First-principles data

We ran DFT-PBE on TlNaCs₂As₂ (Ibam) and found that its volume is 35.8 Å³/atom.
We ran DFT-r2SCAN on FeCuF₆ (R3̄) and found that its density is 4.24 g/cm³ and its cohesive energy is 3.82 eV/atom.
We ran r2SCAN+U on ReTiRa₂O₆ (P4mm) and found that its density is 9.61 g/cm³ and its energy above competing phases is 27 meV/atom.
When V2Os3Si (P-3m1) is calculated with DFT-r2SCAN, the formation energy is -0.39 eV/atom.
When OsCsO₄ (I4₁/a) is calculated with DFT-r2SCAN, the calculated least direct gap is 0.70 eV.
We ran r2SCAN+rVV10 on Mg₅O₉Te₂ (P1) and found that its magnetic moment is 0.00 μB/atom.
We ran DFT-r2SCAN on AgTlTe (P4/nmm) and found that its magnetic moment is 0.00 μB/atom.
When OsU₂Si (I4/mmm) is calculated with DFT-r2SCAN, the volume is 17.5 Å³/atom.
We ran DFT-PBE on GaNi₈ (I4/mmm) and found that its volume is 11.1 Å³/atom.
In the lab, Ca2MnO4 (I4/mmm) shows a density of 4.067 g/cm³ (K2NiF4 type, powder, 298 K, from measured lattice constants, X-ray density). When Ca2MnO4 (I4/mmm) is calculated with r2SCAN+U+rVV10, the density is 4.14 g/cm³ and the energy above competing phases is 7 meV/atom.
We ran r2SCAN+U on iron dioxide (C2) and found that its magnetic moment is 0.00 μB/atom.
When AgS₂ (Pnnm) is calculated with DFT-PBE, the magnetic moment is 0.00 μB/atom.
When AlKC (P6₃/mmc) is calculated with DFT-r2SCAN, the calculated band gap is 0.26 eV.
We ran DFT-PBE on lanthanum oxyselenide (P2₁/m) and found that its magnetic moment is 0.00 μB/atom.
We ran DFT-PBE on Lu₄O₄NCl (P3̄m1) and found that its magnetic moment is 0.00 μB/atom.
We ran DFT-r2SCAN on V₂Mn₂O₉ (C2/m) and found that its volume is 14.6 Å³/atom.
We ran DFT-r2SCAN on AuNiGe₂ (P3̄m1) and found that its density is 10.28 g/cm³, its energy above competing phases is 42 meV/atom, its cohesive energy is 4.05 eV/atom and its states at Fermi level is 0.41 per eV per atom.
We ran PET-OMat, by classical dynamics at 300 K on FeTlO₂ (Ima2) (temperature: 800) and found that its linear thermal expansion at 300 K in dynamics under a universal potential is 20.2 10⁻⁶/K.
When sodium bisulfide (R3m) is calculated with evGW0 from r2SCAN, the least direct gap by evGW0 is 6.12 eV.
We ran r2SCAN+rVV10 on SnZn₃Cs₂As₄ (P4₂/mcm) and found that its formation energy is -0.46 eV/atom.
We ran r2SCAN+rVV10 on elemental iodine (Pnma) and found that its magnetic moment is 0.00 μB/atom.
In experiments on K2SnBr6 (phase not stated), the density is 3.783 g/cm³. We ran r2SCAN+rVV10 on K2SnBr6 (R3) and found that its density is 3.33 g/cm³ and its cohesive energy is 2.84 eV/atom.
When Cs2In3Br9 (P-3m1) is calculated with DFT-r2SCAN, the volume is 34.7 Å³/atom.
We ran DFT-r2SCAN on GaScF₆ (Imma) (no spin) and found that its volume is 17.9 Å³/atom.
We ran DFT-r2SCAN on IrLuSe₃ (R3̄) and found that its formation energy is -1.07 eV/atom.
We ran DFT-r2SCAN on Cu₂O₆S (C2/c) and found that its density is 3.61 g/cm³, its cohesive energy is 3.85 eV/atom and its states at Fermi level is 0.074 per eV per atom.
When Fe₂Li₃P₃O₈ (Pm) is calculated with r2SCAN+U, the calculated band gap is 2.51 eV.
When TiAgO₃ (Im3̄) is calculated with DFT-r2SCAN, the formation energy is -2.00 eV/atom.
When OsKCs₂O₆ (P4̄2₁m) is calculated with DFT-r2SCAN (remark: the magnetic order is undecided), the magnetic moment is 0.10 μB/atom.
When WS2 (P63/mmc) is measured, the formation enthalpy is -259.41 kJ/mol (298 K). When tungstenite (tungsten disulphide) (P6₃/mmc) is calculated with rev-vdW-DF2, the formation energy is -0.89 eV/atom.
We ran DFT-PBE on FeICl₂ (C2) and found that its density is 2.50 g/cm³, its energy above competing phases is -28 meV/atom and its cohesive energy is 2.87 eV/atom.
We ran DFT-HSE06 on Al₂Cs₂As₂O₇ (P3̄m1) and found that its calculated band gap is 5.32 eV.